Simulation summary

clean W(110), H2 adsorbed on a full inhibitor layer of aniline (bound by aniline → C6H6N* + ½ H2; 2.7 per nm²), A = 1.48 nm² per cell / optB88-vdW//r2SCAN+rVV10 (remark: r2SCAN+rVV10 missed its lab check on layers' densities and losses) / molecular adsorption energy, E(surface + molecule) − E(surface) − E(molecule) -0.09 eV
clean Ru(0001), reaction [C3H3N2]* + Ru(tmm)(CO)3 → [C3H3N2]Ru(tmm)(CO)2* + CO (Ru(tmm)(CO)3 = tricarbonyl(trimethylenemethane)ruthenium) at a full inhibitor layer of imidazole (bound by imidazole → C3H3N2* + ½ H2; 4.4 per nm²), A = 1.57 nm² per cell / r2SCAN+rVV10 (remark: not checked against measurements) / reaction energy with the products still adsorbed, referenced to the separated reactants 0.20 eV
TiN(100) (clean surface), reaction [C6H13BO2]* + Ru(tmm)(CO)3 → [C6H13BO2]Ru(tmm)(CO)2* + CO (Ru(tmm)(CO)3 = tricarbonyl(trimethylenemethane)ruthenium) at a full inhibitor layer of pinacolborane (bound by HBpin → HBpin*; 2.2 per nm²), less one molecule per cell,, A = 1.78 nm² per cell / r2SCAN+rVV10 (remark: not checked against measurements; from a constrained structure, not a true saddle; its electronic state is in doubt) / ETS relative to the separated reactants 1.43 eV / activation barrier from the adsorbed state 2.62 eV
Cu(100) bearing 0.5 ML of fourfold-hollow Cl in a centred (2×2) arrangement, MoO2Cl2 adsorbed, A = 1.01 nm² per cell / r2SCAN+rVV10 / shortest distance from the molecule's Mo to the surface's Cl 3.42 Å / net molecular charge in the adsorbed state (Bader partitioning) -0.01 e
amorphous HfO2 with 6.7 OH per nm², reaction Hf(NMe2)4 → HfC8H24N4(H)* (in which the surface's O-H bond parts, with what it took from the surface in brackets; Hf(NMe2)4 = tetrakis(dimethylamido)hafnium) at a full inhibitor layer of butanoic acid (bound by nPrCOOH + OH* → C4H7O2* + H2O; 5.0 per nm²), less one molecule per cell,, 1.19 nm² cell, gas at 10 Pa / transition-state theory on r2SCAN+rVV10 (remark: not checked against measurements; a product has no bond to the surface, and might desorb; one patch of a glass that a learned potential made; the product can fall back, so it assumes a further step that takes 1 s; with estimated vibrations) / log10 of the net rate per site in s⁻¹ at 150 °C, ignoring competing reactions -22.2 / log10 of the net rate per site in s⁻¹ at 250 °C, ignoring competing reactions -21.9 / log10 of the net rate per site in s⁻¹ at 350 °C, ignoring competing reactions -21.8
a-SiO2 slab with 4.1 surface OH per nm², reaction O-H* + Ru(tmm)(CO)3 → O-Ru(CO)3(tmm·H)* (Ru(tmm)(CO)3 = tricarbonyl(trimethylenemethane)ruthenium) at a full inhibitor layer of phenol (bound by phenol + OH* → C6H5O* + H2O; 4.1 per nm²), less one molecule per cell,, A = 1.45 nm² per cell / ωB97M-V//r2SCAN+rVV10 (remark: not checked against measurements; from a constrained structure, not a true saddle; one patch of a glass that a learned potential made; the slab has a lower form) / ETS relative to the separated reactants 0.95 eV / activation barrier from the adsorbed state 1.67 eV / ΔETS, inhibited minus uninhibited surface, each at its best site 0.82 eV
Mo(110)-(2×1)-O (0.5 ML, threefold hollow sites), reaction [C6H6N]* + MoO2Cl2 → Cl* + [C6H6N]MoO2Cl at a full inhibitor layer of aniline (bound by aniline → C6H6N* + ½ H2; 3.9 per nm²), less one molecule per cell,, 1.82 nm² periodic slab, gas held at 10 Pa / transition-state theory on optB88-vdW//r2SCAN+rVV10 (remark: not checked against measurements; a lower path may exist; from a constrained structure, not a true saddle; the top may be a constrained point on the way into the layer; with estimated vibrations) / log10 of the net rate per site in s⁻¹ at 250 °C, ignoring competing reactions -3.5 / log10 of the net rate per site in s⁻¹ at 400 °C, ignoring competing reactions 0.8 / log10 of the net rate per site in s⁻¹ at 550 °C, ignoring competing reactions 1.2
distorted cubic TaN(100), bare, reaction MoO2Cl2 → MoO2Cl* + Cl* at a full inhibitor layer of (dimethylamino)trimethylsilane (bound by SiMe3(NMe2) → SiC5H14N* + ½ H2; 1.9 per nm²), A = 1.54 nm² per cell / r2SCAN+rVV10 (remark: not checked against measurements; its electronic state is in doubt; the ideal slab's distortion is peculiar to this cell) / reaction energy with the products still adsorbed, referenced to the separated reactants -6.26 eV
Si0.5Ge0.5(100) surface with each dimer's Si bearing OH and its Ge bearing H, on alternate sides of the dimer row, reaction Ge-H* + MoCl5 → Ge-MoCl4* + HCl, A = 1.22 nm² per cell / r2SCAN+rVV10 (remark: this method missed its lab check on barriers; a higher saddle may lie on the way; an unconfirmed saddle; one random arrangement of the alloy) / activation barrier from the adsorbed state 0.84 eV / ETS relative to the separated reactants -0.82 eV
amorphous MoO3 with an OH density of 4.1 nm⁻², as a model of native Mo oxide, reaction Ru(tmm)(CO)3 → Ru(tmm)(CO)2* + CO (Ru(tmm)(CO)3 = tricarbonyl(trimethylenemethane)ruthenium) at a full inhibitor layer of acetic acid (bound by AcOH + OH* → C2H3O2* + H2O; 4.1 per nm²), less one molecule per cell,, A = 1.46 nm² per cell / rev-vdW-DF2//r2SCAN+rVV10 (remark: not checked against measurements; a structure isn't fully relaxed; from a constrained structure, not a true saddle; one patch of a glass that a learned potential made; the reference layer relaxed to a lower form) / ΔETS, inhibited minus uninhibited surface, each at its best site 0.41 eV
β-Si3N4(0001) with 6.0 Si-H and 6.0 NH per nm², MoCl5 adsorbed, 1.50 nm² cell / r2SCAN+rVV10 (remark: includes a rearrangement of the surface; the adsorbed molecule has a nearly broken bond) / change in the surface-normal dipole moment per cell on adsorption, positive if its positive end is on the vacuum side -2.25 e Å / ΔE_ZPE of adsorption 0.13 eV / entropy change on adsorption (harmonic approximation, 250 °C, 1 bar) -184 J/(mol K)